Simulation summary

crystal; system; method; remark; reacting Ta-Cl distance at the transition state [Å]; reacting Ta-W distance at the transition state [Å]; reacting Cl-W distance at the transition state [Å]
bare W(110) surface; "reaction TaCl5 → TaCl4* + Cl* at a full inhibitor layer of aniline (bound by aniline → C6H6N* + ½ H2; 2.0 per nm²), less one molecule per cell,, supercell area of 1.48 nm²"; r²SCAN+rVV10; the inhibitors move aside, over an unknown barrier; 3.12; 3.08; 2.49